First-principles data

| Compound | Space group | Theory | Mean atomic volume [Å^3/atom] |
|---|---|---|---|
| HfScCo | Ima2 | r2SCAN | 18 |